the reaction SiCl2SiCl3* → SiCl3* + SiCl2* on Si-terminated tetragonal MoSi2(112) precovered with 3.2 CH per nm² (cell cross-section 1.24 nm^2) was studied in harmonic transition-state theory on optB88-vdW//rev-vdW-DF2 (remark: the same calculation in rev-vdW-DF2 missed its lab check on clean surfaces' barriers; the barrier may be too high, as the path starts above the reactants' lowest state; the surface itself rearranges), where its log10 of the forward rate constant in s⁻¹ at 200 °C equals 2.3, its log10 of the forward rate constant in s⁻¹ at 300 °C equals 4.1 and its log10 of the forward rate constant in s⁻¹ at 400 °C equals 5.3.

Within B2GP-PLYP-D3(BJ)//ωB97X-D3(BJ), the gas-phase ion-pair formation e⁻ + TaCl3(OtBu) → TaCl2(OtBu)⁺ + Cl⁻ + e⁻ (remark: not checked against measurements) is found to have a 0 K thermochemical limit for the reaction of 7.36 eV.

Within r2SCAN-D4//ωB97X-D3(BJ), gaseous MoCpH(CO)⁻ (doublet, anion of: carbonyl(cyclopentadienyl)hydridomolybdenum) (remark: a ground state's spin is unsure) is found to have a quartet–doublet electronic energy gap (E_Q − E_D) of 0.18 eV.

Within optB88-vdW on rev-vdW-DF2 geometries, an ordered monolayer of the phosphonic acid C6H7O3P (R-PO(OH)2 → RPO3* + H2, R = phenyl) on bare Cu(100) (4.51 molecules per nm², 2 per cell) (remark: not checked against measurements) is found to have a reaction energy per molecule relative to the uncoated surface and gas-phase molecules (negative = favorable) of -1.62 eV.

tBuCOOH adsorbed on hydroxylated anatase TiO2(001), with 4.7 terminal OH per nm² (adsorbed as the whole molecule, 0.78 per square nanometre) was studied in ωB97M-V//r2SCAN+rVV10 (remark: not checked against measurements; the real surface's reconstruction is left out), where its adsorbate binding energy E_b (more negative = stronger binding) equals -0.97 eV.

Pt dopant on the Si lattice site at the Shockley partial with 90° between its line and Burgers vector in Si [Fd3̄m, No. 227] (Burgers vector 1/6⟨112⟩, line along ⟨110⟩, glide plane (111), core structure: glide set, with the double-period reconstruction, one defect per 15.4 Å of line) was studied in DFT (r2SCAN) (remark: not checked against measurements), where its +1/0 charge-state transition energy in the bulk crystal, away from the dislocation, referenced to the bulk valence band edge equals 0.25 eV and its 0/-1 charge-state transition energy in the bulk crystal, away from the dislocation, referenced to the bulk valence band edge equals 0.66 eV.

a pair of neutral C and Zr atoms in vacuum (lowest state found, a positive value means Zr is the positive end of the dipole) was studied in scalar-relativistic r2SCAN, where its dipole moment at R = 1.5 Å equals 5.87 D.

Within DFT (r2SCAN), a substrate-free layer, 0.99 nm thick, parallel to the (001) plane of Ru₂Si [Pnma, No. 62] (16 atomic layers thick, Si surface and Ru subsurface layers on each side, 0.24 Å apart before relaxation) (remark: not checked against measurements) is found to have a formation energy per atom relative to the bulk compound at 0 K (chemical potential of excess atoms taken from silicon in the diamond structure) of 0.314 eV/atom and an excess energy per unit nominal surface area at 0 K with diamond-structure silicon as the reference for surplus atoms of 1.91 J/m².

An O atom (bonded to 2 In and 1 Ga; 3.03 Å from the defect) at interstitial H (charge -1; as H on metal; nearest metals Ga at 1.7 Å, In at 2.0 Å, Ga at 2.7 Å, In at 3.3 Å and In at 3.3 Å) in amorphous In-Ga oxide (In:Ga = 1:1) was studied in DFT (r2SCAN) (remark: such values missed their lab check; a learned potential made the glass; usually not the lowest form at this charge), where its ¹⁷O quadrupolar coupling constant C_Q equals 5.57 MHz and its EFG asymmetry parameter η equals 0.31.

Within DFT-PBEsol, Co at the Σ5 (001) twist grain boundary in fcc Rh (substituting for Rh, 1.38 solute atoms per nm²) is found to have a magnetic moment of the Co solute of 1.63 Bohr magnetons.

Within transition-state theory with Eckart tunneling on ωB97M-V//ωB97X-D3(BJ), the gas-phase oxygen atom transfer reaction WO₂Cl₂ + CO → WOCl₂ + CO₂ (remark: this method missed its lab check on rates; needs a change of spin, so may be far slower; strong spin-orbit coupling is left out) is found to have a common logarithm of the limiting high-pressure second-order rate constant in cm³/(molecule·s) at 100 °C via the singlet pathway of -30.0, a common logarithm of the limiting high-pressure second-order rate constant in cm³/(molecule·s) at 200 °C via the singlet pathway of -26.5, a common logarithm of the limiting high-pressure second-order rate constant in cm³/(molecule·s) at 300 °C via the singlet pathway of -24.2 and a common logarithm of the limiting high-pressure second-order rate constant in cm³/(molecule·s) at 400 °C via the singlet pathway of -22.6.

Within RPBE on rescaled rev-vdW-DF2 geometries, C_Ni in δ-Ni₂Si(100) (Ni-terminated, 0.7 Å below the surface) (indexed with b < a < c, C off-site after relaxation) (remark: the same calculation in rev-vdW-DF2 missed its lab check on pure metals) is found to have a ΔE_seg (this site minus the equivalent site at 3.8 Å depth) of -0.35 eV.

Within ωB97M-V//ωB97X-D3(BJ), the gas-phase dissociation AlH2(NEt2)⁻ → AlH2 + NEt2⁻ (remark: not checked against measurements; the ion is at best metastable) is found to have an energy of dissociation at 0 K of 3.26 eV.

An ordered monolayer of the amine C18H39N (R-NH2 → RNH2*, R = octadecyl) on bare (111) surface of Cu₂O (areal density 4.84 nm⁻², 3-molecule supercell) was studied in rev-vdW-DF2 (remark: this kind of calculation missed its lab check; such tilts were far too large; a non-stoichiometric surface may be more stable; not every molecule is bonded to the surface; includes a rearrangement of the surface), where its mean tilt angle θ of the tails relative to the surface normal equals 32.7 degrees.

wurtzite-structure Al₀.₇₅Sc₀.₂₅N with 8.33% of its cation sites occupied by Ga ((0001) layer biaxially strained by +2%, one Al₃₂Sc₁₂Ga₄N₄₈ quasirandom cell, no configurational averaging) was studied in DFT (LDA) (remark: not checked against measurements), where its static dielectric constant perpendicular to c at fixed strain equals 9.85 and its ε_zz (static, z ∥ c) at constant strain equals 14.16.

The initial uptake of Si2Cl6 after the inhibitor (dimethylamino)trimethylsilane (100 Pa; a full layer wherever it stays) on bare Cu(111) versus methylated amorphous SiO₂ (a model of SiOCH), with 2.8 Si-CH₃ and 1.4 OH per nm² (10 Pa precursor partial pressure) was studied in transition-state theory on rev-vdW-DF2//r2SCAN+rVV10 (no better than guessing on published processes) (remark: this method missed its lab check on sticking probabilities; first steps on ideal surfaces, not a film's selectivity; one patch of a glass that a learned potential made; the limits are for a further step that takes 1 s or no time; the slab may have a lower form; this approach missed its lab check on selectivity; uptake on Cu(111) may be too low; uptake on SiOCH may be too low), where its log10 uptake-rate ratio, Cu(111) over SiOCH, at 550 °C (lower bound) equals 3.3 and its upper limit of log10 of the uptake rate on Cu(111) over that on SiOCH at 550 °C equals 5.2.